First-principles data

Within PET-OMat-S (machine-learned potential), an In atom occupying a Mg lattice site (site 1 of 3) in As₄CaMg₅ (P3̄m1, #164) (1 in every 35 substituted) is found to have a substitution energy of 1.4 eV.

Within DFT (r2SCAN), a Pd atom occupying a Zr lattice site in B₂Zr (P3̄m1, #164) (1 in every 18 substituted) is found to have a substitution energy of 5.3 eV.

Ag substituting for Ta in Ba4Ta2O9 (P63/m) (1 in 4) was studied in DFT (PBEsol), where its substitution energy equals 12.0 eV.

A B atom occupying a C lattice site (next to 3 Nb and 1 Si) in C₄Nb₂SiTa (P3m1, #156) (1 in every 16 substituted) was studied in DFT (PBEsol), where its substitution energy equals 0.7 eV.

A Mn atom occupying a Ti lattice site in Ni₃Pt₃Ti₂ (Pmmm, #47) (1 in every 8 substituted) was studied in PET-OMat-S (machine-learned potential), where its substitution energy equals 1.3 eV.

Within DFT (r2SCAN), a Ru atom occupying a Ta lattice site in 2Ha-Se₂Ta (1 in every 8 substituted) (remark: doubtful: it includes the strain energy of another functional's geometry) is found to have a substitution energy of 0.6 eV.

Within DFT (PBEsol), a Pb atom occupying an Al lattice site (site 3 of 4) in Al₄Co₂Ni₃Ti (P4mm, #99) (1 in every 16 substituted) is found to have a substitution energy of 2.9 eV.

A Si atom occupying an Al lattice site in AlAu₄MgZn₂ (R3̄m, #166) (1 in every 4 substituted) was studied in r²SCAN+rVV10, where its substitution energy equals 1.7 eV.

An In atom occupying a Si lattice site in Al₆CoSi₂ (P31m, #157) (1 in every 12 substituted) was studied in DFT (PBEsol) (remark: doubtful), where its substitution energy equals 0.9 eV.

P substituting for Se (5-fold site) in SrYAgSe3 (Cmcm) (1 in 18) was studied in r²SCAN-L (remark: doubtful: it includes the strain energy of another functional's geometry), where its substitution energy equals 2.4 eV.

Within DFT (r2SCAN), a Te atom occupying a S lattice site in CdS₂Se₂Zn₃ (P4̄m2, #115) (1 in every 8 substituted) is found to have a substitution energy of 1.0 eV.

Within DFT (PBEsol), a Ge atom occupying an O lattice site (2-fold site) in CuO₃Si (Pmma, #51) (1 in every 24 substituted) (remark: not the ground state; doubtful: it includes the strain energy of another functional's geometry) is found to have a substitution energy of 6.4 eV.

Within r²SCAN+D3(BJ), As substituting for Te (next to 2 Mo and 1 W) in WMo3Se5Te3 (P1) (1 in 6) is found to have a substitution energy of 0.6 eV.

Within rev-vdW-DF2, a Nb atom occupying a Ga lattice site in β-GaSe (P6₃/mmc, #194) (1 in every 16 substituted) is found to have a substitution energy of 2.2 eV.

A Ta atom occupying a Ti lattice site (next to 6 V) in Ti₅V₇ (P3̄m1, #164) (1 in every 15 substituted) was studied in DFT (PBEsol), where its substitution energy equals -0.3 eV.

Within DFT (r2SCAN), Mg substituting for In (site 1 of 2) in In3AlAs4 (Amm2) (1 in 12) is found to have a substitution energy of 0.1 eV.

An Au atom occupying an Ag lattice site in Ag₃Sn (Pm3̄m, #221) (1 in every 24 substituted) was studied in OFR2 (remark: doubtful: it includes the strain energy of another functional's geometry), where its substitution energy equals -0.2 eV.

Co substituting for Ga in Ti2GaN (P63/mmc) (1 in 8) was studied in hybrid DFT (HSE06), where its substitution energy equals 2.1 eV.

A Ru atom occupying an Ir lattice site in Co₃FeIr₄ (C2/m, #12) (1 in every 16 substituted) was studied in r²SCAN+rVV10 (remark: doubtful: it includes the strain energy of another functional's geometry), where its substitution energy equals 0.4 eV.

Hg substituting for In in Pd3In (Pmmn) (1 in 8) was studied in WC (remark: doubtful: it includes the strain energy of another functional's geometry), where its substitution energy equals 0.6 eV.

Within DFT (r2SCAN), O substituting for B in SrRh2B2 (Fddd) (1 in 12) is found to have a substitution energy of -0.5 eV.

A Si atom occupying a Cd lattice site in CdGeP₂ chalcopyrite (1 in every 10 substituted) was studied in hybrid DFT (HSE06) (remark: doubtful: it includes the strain energy of another functional's geometry), where its substitution energy equals 2.4 eV.

Within PET-OMAD-S (machine-learned potential), a Li atom occupying an Al lattice site (site 1 of 2) in D022 Al₃Ta (1 in every 27 substituted) is found to have a substitution energy of 0.6 eV.

A Li atom occupying a Zn lattice site (site 1 of 3) in MgSSeZn (Cm, #8) (1 in every 9 substituted) was studied in hybrid DFT (HSE06) (remark: doubtful: it includes the strain energy of another functional's geometry), where its substitution energy equals 1.1 eV.

Within r²SCAN+D3(BJ), a Bi atom occupying a Te lattice site (site 2 of 2) in Ga₈SSe₅Te₂ (P1, #1) (1 in every 4 substituted) is found to have a substitution energy of 1.3 eV.

Sr substituting for Ca (next to 10 Ag and 8 Zn) in Ca2Ag5Zn5 (Pmmm) (1 in 4) was studied in vdW-DF2 (remark: doubtful: it includes the strain energy of another functional's geometry), where its substitution energy equals -0.2 eV.

A Te atom occupying a Bi lattice site in BiCuSr (P6̄m2, #187) (1 in every 8 substituted) was studied in r²SCAN+rVV10+SOC, where its substitution energy equals -0.9 eV.

A Cd atom occupying a Si lattice site in Mn5Si3-type Si₃Zr₅ (P6₃/mcm, #193) (1 in every 12 substituted) was studied in r²SCAN+rVV10, where its substitution energy equals 2.5 eV.

Within r²SCAN+rVV10, Cd substituting for Ag (13-fold site) in Ag2Cu3 (P4/nmm) (1 in 16) is found to have a substitution energy of -0.2 eV.

Within MACE-MPA-0 (machine-learned potential), a Si atom occupying an Al lattice site (12-fold site) in Al₃Co₃Ti₂ (P4mm, #99) (1 in every 12 substituted) is found to have a substitution energy of -0.1 eV.

Within r²SCAN+SOC, a Cl atom occupying a N lattice site (3-fold site) in BaHf₃N₄ (P6₃/mmc, #194) (1 in every 24 substituted) (remark: doubtful: it includes the strain energy of another functional's geometry) is found to have a substitution energy of 1.9 eV.

Within r²SCAN+D3(BJ), a Se atom occupying a S lattice site (site 2 of 4) in MoNb₂S₈V (P6̄m2, #187) (1 in every 24 substituted) is found to have a substitution energy of 0.4 eV.